DFT results

Crystal	Symmetry	System	Theory	Result
bismuth sulfide Bi$_5$S$_8$	#216	-	r²SCAN+rVV10	magnetic moment 0.07 μB/atom
barium rhodium copper antimonide BaRhCuSb$_2$	#129	-	r2SCAN	states at the Fermi level 0.45 per eV per atom
CrSn2F11	Iba2	-	HSE06	computed band gap 4.32 eV
C7H8FNO2S	P21/c	-	r²SCAN+rVV10	mean Bader charge (C) 0.08 e; mean Bader charge (H) 0.15 e; mean Bader charge (O) -1.40 e; mean Bader charge (N) -1.41 e; mean Bader charge (S) 3.11 e; mean Bader charge (F) -0.69 e
intermetallic YAu$_3$Zn$_9$	#12	-	r2SCAN	states at Fermi level with spin-orbit coupling 0.35 per eV per atom
silver nickel fluoride AgNiF$_3$	#62	-	r²SCAN+U	mean spins with what they induce (Ni) 2 μB
intermetallic La$_2$FeSn$_2$	#12	119Sn Mössbauer spectroscopy	r2SCAN	mean isomer shift against CaSnO3 or SnO2 1.84 mm/s
VSiF$_6$	#148	-	r²SCAN+U	site moments (V) 2.31 μB